First-principles data

With DD-PBE0 on HSE06 geometries, we obtain for Ca on Ga's site in wurtzite GaN (space group P63mc) (charge +1, spin 1, about Cs symmetry, nucleus: Ga with 4 N at 1.91 to 1.98 Å, 1.98 Å from the atom with the most spin, mean of 2 alike) (remark: the isotropic part lacks core polarization) a ⁶⁹Ga isotropic hyperfine coupling of -41.8 MHz and a Ga-69 dipolar hyperfine constant A_dip (A∥ = A_iso + 2A_dip) of 0.90 MHz.